formula	method	remark	interfacial work of separation [J m⁻²]	work of adhesion (limited to the metal's work of cohesion) [J m⁻²]	Young contact angle θY [°]
Ru(0001)/Al-terminated V2AlC(0001) stack	r2SCAN+rVV10	this method failed its lab check	4.84	4.84	61